{"compound": "MoOBr4 on the Si-terminated (110) surface of Mo3Si", "method": "rev-vdW-DF2", "largest Mo-Br bond length inside the adsorbate [Å]": 2.76, "Mo–O bond length in the adsorbate [Å]": 2.12}